Calculated properties

| Formula | Symmetry | Case | Functional | Remark | Result |
|---|---|---|---|---|---|
| 4H-SiC | - | S incorporated on the C sublattice complexed with the F interstitial (S_{C}–F_{i}), 4H polytype, charge 0, spin 1/2, on the hexagonal site of C, about Cs symmetry, nucleus: Si with 3 C at 1.84 to 1.85 Å and 1 S at 2.16 Å, with the most spin | HSE06 hybrid DFT | probably depends on the cell's size | atomic spin population (Voronoi partitioning) 0.181 electrons; s contribution to the site's PAW-sphere spin magnetisation 0.006 electrons; p-projected spin magnetization within the atom's PAW sphere 0.059 electrons; integrated d spin density inside the atomic PAW sphere 0.017 electrons |
| zircon-type HfSiO4 | - | Al incorporated on the Si sublattice complexed with N incorporated on the O sublattice (Al_{Si}–N_{O}), charge +1, spin 1/2, about C1 symmetry, nucleus: Hf with 7 O at 2.01 to 2.43 Å and 1 N at 2.15 Å, 2.15 Å from the atom with the most spin | r²SCAN on HSE06 geometries | this charge is never the stable one | atomic spin population (Voronoi partitioning) -0.009 electrons |
| diamond-cubic Ge | Fd-3m, #227 | vanadium interstitial, at the measured lattice, charge +1, spin 2, about Td symmetry, nucleus: Ge with 4 Ge at 2.44 to 2.45 Å, 6.19 Å from the atom with the most spin, mean of 12 alike | r²SCAN on HSE06 geometries | a mean over unlike nuclei or directions | atomic spin population (Voronoi partitioning) 0.005 electrons |
| diamond cubic Si | Fd-3m, #227 | Sn substitutional complexed with the Cu interstitial (Sn_{Si}–Cu_{i}), charge 0, spin 1/2, about C2v symmetry, nucleus: Sn with 4 Si at 2.53 to 2.59 Å and 1 Cu at 2.77 Å, part of the defect, 2.77 Å from the atom with the most spin | HSE06 hybrid DFT | probably depends on the cell's size | atomic spin population (Voronoi partitioning) 0.007 electrons; s contribution to the site's PAW-sphere spin magnetisation 0.005 electrons; p-projected spin magnetization within the atom's PAW sphere -0.001 electrons; integrated d spin density inside the atomic PAW sphere 0.003 electrons |
| monoclinic HfO2 | P21/c, #14 | Mg incorporated on the Hf sublattice complexed with Si incorporated on the Hf sublattice (Mg_{Hf}–Si_{Hf}), charge -1, spin 1/2, about C1 symmetry, nucleus: Hf with 7 O at 2.03 to 2.33 Å, 3.51 Å from the atom with the most spin | r²SCAN on HSE06 geometries | this charge is never the stable one | atomic spin population (Voronoi partitioning) -0.001 electrons |
| cubic Y2O3 | Ia-3 | Si on Y's site next to a vacancy of Y, charge -1, spin 1/2, on the Y site with 6 O at a mean 2.28 Å and the Y site with 6 O at a mean 2.28 Å, about C1 symmetry, nucleus: Y with 6 O at 2.24 to 2.35 Å, 5.32 Å from the atom with the most spin | HSE06 hybrid DFT | this charge is never the stable one | atomic spin population (Voronoi partitioning) 0.001 electrons; p-projected spin magnetization within the atom's PAW sphere 0.001 electrons |
| beta-Ga2O3 | C2/m, #12 | Ti incorporated on the Ga sublattice complexed with the H interstitial (Ti_{Ga}–H_{i}), charge +1, spin 1/2, on the Ga site with 6 O at a mean 2.00 Å, about C1 symmetry, nucleus: Ti with 6 O at 1.95 to 2.21 Å, part of the defect and with the most spin | HSE06 hybrid DFT | - | atomic spin population (Voronoi partitioning) 0.910 electrons; s contribution to the site's PAW-sphere spin magnetisation 0.006 electrons; p-projected spin magnetization within the atom's PAW sphere 0.006 electrons; integrated d spin density inside the atomic PAW sphere 0.879 electrons |
| monoclinic ZrO2 | P21/c, #14 | Cl incorporated on the O sublattice complexed with F incorporated on the O sublattice (Cl_{O}–F_{O}), charge -1, spin 1/2, on the O site with 3 Zr at a mean 2.09 Å and the O site with 3 Zr at a mean 2.09 Å, about C1 symmetry, nucleus: F with 3 Zr at 2.16 to 2.35 Å, part of the defect, 4.63 Å from the atom with the most spin | PBEsol on HSE06 geometries | this charge is never the stable one | atomic spin population (Voronoi partitioning) 0.002 electrons |
| zinc-blende GaP | F-43m | Zr on Ga's site, charge -1, spin 1, about Td symmetry, nucleus: Zr with 4 P at 2.51 to 2.52 Å, part of the defect and with the most spin | HSE06 hybrid DFT | - | atomic spin population (Voronoi partitioning) 1.140 electrons; s contribution to the site's PAW-sphere spin magnetisation 0.063 electrons; p-projected spin magnetization within the atom's PAW sphere -0.004 electrons; integrated d spin density inside the atomic PAW sphere 0.653 electrons |
| cubic InP | F-43m, #216 | S incorporated on the P sublattice complexed with the In vacancy (S_{P}–V_{In}), charge 0, spin 1, about Cs symmetry, nucleus: P with 4 In at 2.56 Å, 4.05 Å from the atom with the most spin, mean of 2 alike | PBEsol on HSE06 geometries | the ground state is unsure | atomic spin population (Voronoi partitioning) 0.051 electrons |
| zinc-blende SiGe | - | Re incorporated on the Si sublattice (Re_{Si}), an ordered alloy, charge 0, spin 1/2, about D2d symmetry, nucleus: Ge with 4 Si at 2.40 Å, 6.05 Å from the atom with the most spin, mean of 4 alike | HSE06 hybrid DFT | - | atomic spin population (Voronoi partitioning) -0.003 electrons; p-projected spin magnetization within the atom's PAW sphere -0.002 electrons |
| cassiterite (SnO2) | - | Cd incorporated on the Sn sublattice (Cd_{Sn}), charge +1, spin 3/2, about C1 symmetry, nucleus: Sn with 6 O at 2.05 to 2.07 Å, 3.77 Å from the atom with the most spin, mean of 2 alike | PBEsol on HSE06 geometries | another electronic state than HSE06's | atomic spin population (Voronoi partitioning) 0.000 electrons |
| α-quartz SiO2 | P3221 | Ir on Si's site, charge -1, spin 1, about C2 symmetry, nucleus: O with 1 Si at 1.60 Å and 1 Ir at 1.94 Å, 1.94 Å from the atom with the most spin, mean of 2 alike | r²SCAN on HSE06 geometries | - | atomic spin population (Voronoi partitioning) 0.160 electrons |
| MgO | Fm-3m | S on O's site, charge +3, spin 1/2, about C1 symmetry, nucleus: O with 6 Mg at 2.08 to 2.17 Å, 3.35 Å from the atom with the most spin | r²SCAN on HSE06 geometries | this charge is never the stable one | atomic spin population (Voronoi partitioning) 0.020 electrons |
| C | Fd-3m | Os on C's site, charge -1, spin 1/2, about C3v symmetry, nucleus: Os with 12 C at 1.82 to 2.59 Å, part of the defect and with the most spin | r²SCAN on HSE06 geometries | - | atomic spin population (Voronoi partitioning) 0.229 electrons |
| wurtzite AlN | - | Ni incorporated on the Al sublattice (Ni_{Al}), charge -2, spin 1/2, about Cs symmetry, nucleus: N with 3 Al at 1.81 to 1.83 Å and 1 Ni at 2.07 Å, 2.07 Å from the atom with the most spin, mean of 2 alike | r²SCAN on HSE06 geometries | - | atomic spin population (Voronoi partitioning) 0.016 electrons |
| hexagonal La2O3 | - | Al incorporated on the La sublattice complexed with the O vacancy (Al_{La}–V_{O}), charge +1, spin 1/2, on the O site with 6 La at a mean 2.73 Å, about Cs symmetry, nucleus: La with 7 O at 2.38 to 2.70 Å, 6.15 Å from the atom with the most spin | DD-PBE0 on HSE06 geometries | - | atomic spin population (Voronoi partitioning) 0.001 electrons |
| cubic GaAs | - | Be incorporated on the Ga sublattice complexed with O incorporated on the As sublattice (Be_{Ga}–O_{As}), charge -1, spin 1/2, about Cs symmetry, nucleus: Ga with 3 As at 2.46 Å, with the most spin | r²SCAN on HSE06 geometries | this charge is never the stable one | atomic spin population (Voronoi partitioning) 0.396 electrons |
| sapphire (Al2O3) | - | Ca incorporated on the Al sublattice complexed with the O vacancy (Ca_{Al}–V_{O}), charge 0, spin 1/2, about C1 symmetry, nucleus: Al with 5 O at 1.83 to 1.96 Å, with the most spin | DD-PBE0 on HSE06 geometries | - | atomic spin population (Voronoi partitioning) 0.270 electrons |
| rutile GeO2 | P42/mnm | Cu on Ge's site, charge 0, spin 3/2, about Cs symmetry, nucleus: Cu with 6 O at 1.90 to 1.98 Å, part of the defect and with the most spin | HSE06 hybrid DFT | - | atomic spin population (Voronoi partitioning) 1.129 electrons; s contribution to the site's PAW-sphere spin magnetisation -0.008 electrons; p-projected spin magnetization within the atom's PAW sphere -0.013 electrons; integrated d spin density inside the atomic PAW sphere 1.152 electrons |
| HfZrO4 | Pc, #7 | F incorporated on the O sublattice complexed with Mg incorporated on the Hf sublattice (F_{O}–Mg_{Hf}), polar orthorhombic phase, Hf and Zr in alternate (001) planes, charge 0, spin 1/2, on the O site with 1 Hf and 2 Zr at a mean 2.11 Å, about C1 symmetry, nucleus: Hf with 7 O at 2.02 to 2.26 Å, 2.26 Å from the atom with the most spin | HSE06 hybrid DFT | this charge is never the stable one | atomic spin population (Voronoi partitioning) -0.011 electrons; p-projected spin magnetization within the atom's PAW sphere -0.001 electrons; integrated d spin density inside the atomic PAW sphere -0.011 electrons |
| wurtzite ZnO | P63mc, #186 | Ag incorporated on the Zn sublattice complexed with N incorporated on the O sublattice (Ag_{Zn}–N_{O}), charge +2, spin 1, about Cs symmetry, nucleus: Ag with 1 N at 2.13 Å and 2 O at 2.25 Å, part of the defect, 2.13 Å from the atom with the most spin | HSE06 hybrid DFT | - | atomic spin population (Voronoi partitioning) 0.138 electrons; s contribution to the site's PAW-sphere spin magnetisation 0.010 electrons; p-projected spin magnetization within the atom's PAW sphere 0.009 electrons; integrated d spin density inside the atomic PAW sphere 0.067 electrons; f-projected spin magnetization within the atom's PAW sphere 0.001 electrons |
| wurtzite GaN | - | Cd incorporated on the Ga sublattice complexed with Cd incorporated on the Ga sublattice (Cd_{Ga}–Cd_{Ga}), charge -1, spin 1/2, about Cs symmetry, nucleus: Cd with 4 N at 2.15 to 2.19 Å, part of the defect, 2.19 Å from the atom with the most spin, the higher in isotropic coupling's size of 2 such | DD-PBE0 on HSE06 geometries | - | atomic spin population (Voronoi partitioning) 0.032 electrons |
| rutile TiO2 | - | Ru incorporated on the Ti sublattice (Ru_{Ti}), charge 0, spin 1, about D2h symmetry, nucleus: Ti with 6 O at 1.91 to 1.99 Å, 2.93 Å from the atom with the most spin, mean of 2 alike | DD-PBE0 on HSE06 geometries | - | atomic spin population (Voronoi partitioning) -0.002 electrons |
| β-Si3N4 | P63/m, #176 | Pd incorporated on the Si sublattice (Pd_{Si}), charge -2, spin 1, about Cs symmetry, nucleus: Si with 4 N at 1.66 to 1.75 Å, 3.19 Å from the atom with the most spin, mean of 2 alike | HSE06 hybrid DFT | - | atomic spin population (Voronoi partitioning) 0.012 electrons; s contribution to the site's PAW-sphere spin magnetisation -0.001 electrons; p-projected spin magnetization within the atom's PAW sphere 0.002 electrons; integrated d spin density inside the atomic PAW sphere 0.006 electrons |